Computed values

the reaction Al(N(CH3)2)3* → Al(N(CH3)2)2* + N(CH3)2* on Al/Ni-terminated NiAl(110) precovered with 1.2 iPr-amd per nm², 1.64 nm² cell, iPr-amd: N,N'-diisopropylacetamidinate
functional: harmonic transition-state theory on RPBE//rev-vdW-DF2
remark: may be too fast, as any rise to the separated fragments isn't counted; the reactant is unbound in this method, so this means little
log10 of the forward rate coefficient in s⁻¹ at 200 °C: 4.9
log10 of the forward rate coefficient in s⁻¹ at 300 °C: 6.4
log10 of the forward rate coefficient in s⁻¹ at 400 °C: 7.4